First-principles data

[r2SCAN with the RPA's correction] LaPtAl3 (space group I4mm), neutral Al vacancy: RPA-corrected E_f(V_Al) = 2.41 eV